Computed values

We ran rev-vdW-DF2 on the elementary step N2H4* + Cl* ⟶ NH2NH* + HCl* on Cl-precovered Mo(110) at 5.3 Cl per nm² (A = 1.12 nm²) (remark: this method missed its lab check on clean surfaces' barriers; an adsorbed state may be short-lived; the layer rearranges into a higher form than its reference, and a lower one may exist) and found that its activation barrier for the back reaction starting from separately adsorbed products is 0.48 eV.